Simulation summary

Mo2SSe2Te (space group P3m1, #156), with the lattice vectors of Hf2SSe2Te by DFT-LDA → density of electronic states g(E) within roughly 0.2 eV on either side of the Fermi level 0.922 states/eV per atom, maximum local spin moment 0.000 Bohr magnetons
MgYZn2Al (space group I-4m2, #119) by DFT-LDA → density of electronic states g(E) within roughly 0.2 eV on either side of the Fermi level 0.458 states/eV per atom